Calculated properties

According to DFT (PBEsol), AuPd2Zn in P4/mmm has a longitudinal speed of sound in a polycrystal of 4.142 km/s.
At the WC level, SrAuSn in P6_3/mmc (remark: doubtful: it relaxed to a cell whose proportions differ from the given one's by over 8%; without LO-TO splitting) shows a highest zone-center phonon frequency of 163 cm-1.
According to r2SCAN meta-GGA, Ti2Rh in I4/mmm (biaxial ε_∥ = -3.6%, (001) plane) has a mean Fermi velocity of 4.751 10⁵ m/s, an energy relative to the unstrained cell of 38.19 meV/atom and a mean in-plane stress, positive in tension of -11.06 GPa.
According to HSE12s+SOC, TaAl in P-6m2 has a volume of 17.0 Å³/atom.